Cl-loss channel forming TiFCl⁻ in DEA to gaseous TiFCl2; B2GP-PLYP-D3(BJ)//ωB97X-D3(BJ) (remark: not checked against measurements; a ground state's spin is unsure; spin-contaminated); 0 K thermochemical threshold energy: 3.58 eV
gas-phase dissociative ionization e⁻ + V(NEtMe)4 → V(NEtMe)3 + NEtMe⁺ (rearranged) + 2 e⁻; ωB97M-V//ωB97X-D3(BJ) (remark: not checked against measurements); 0 K thermochemical threshold energy: 7.96 eV
gas-phase dissociative ionization e⁻ + ZnCl(Me-amd) → Zn(Me-amd) + Cl⁺ + 2 e⁻, Me-amd: N,N'-dimethylacetamidinato; B2GP-PLYP-D3(BJ)//ωB97X-D3(BJ) (remark: not checked against measurements); 0 K thermochemical threshold energy: 17.51 eV
the gas-phase dissociative electron attachment e⁻ + Hf(vinyl)(OMe)3 → Hf(vinyl)(OMe)2 + OCH3⁻; r²SCAN-D4//ωB97X-D3(BJ) (remark: not checked against measurements); 0 K thermochemical threshold energy: 3.64 eV
dissociative electron capture by gaseous SbOBr to give SbBr + O⁻; r²SCAN-D4//ωB97X-D3(BJ) (remark: not checked against measurements); 0 K thermochemical threshold energy: 2.98 eV
dissociative electron capture by gaseous GeHFCl to give GeFCl + H⁻; CCSD(T)//ωB97X-D3(BJ) (remark: not checked against measurements); 0 K thermochemical threshold energy: 0.44 eV
the gas-phase dissociative electron attachment e⁻ + Ge(OEt)3 → Ge(OEt)2 + OEt⁻; r²SCAN-D4//ωB97X-D3(BJ) (remark: not checked against measurements); 0 K thermochemical threshold energy: -0.01 eV
gas-phase dissociative electron attachment e⁻ + HCOOMe → OCH3 + HCO⁻, parent molecule: methyl formate; ωB97M-V//ωB97X-D3(BJ) (remark: not checked against measurements); 0 K thermochemical threshold energy: 3.85 eV
the gas-phase ion-pair formation e⁻ + Rh(SiH3)(CO) → Rh(CO)⁺ + SiH3⁻ + e⁻; CCSD(T)//ωB97X-D3(BJ) (remark: not checked against measurements; some of this molecule's thresholds have a large triples correction); 0 K thermochemical threshold energy: 9.47 eV
gas-phase dissociative electron attachment e⁻ + SiH3(OSiMe3) → SiH3 + OSiMe3⁻; r²SCAN-D4//ωB97X-D3(BJ) (remark: not checked against measurements); 0 K thermochemical threshold energy: 2.39 eV
gas-phase dissociative electron attachment e⁻ + InMe(OH) → In(OH) + CH3⁻; B2GP-PLYP-D3(BJ)//ωB97X-D3(BJ) (remark: not checked against measurements); 0 K thermochemical threshold energy: 0.60 eV
dissociative electron capture by gaseous GeOI to give GeI + O⁻; B2GP-PLYP-D3(BJ)//ωB97X-D3(BJ) (remark: not checked against measurements); 0 K thermochemical threshold energy: 2.69 eV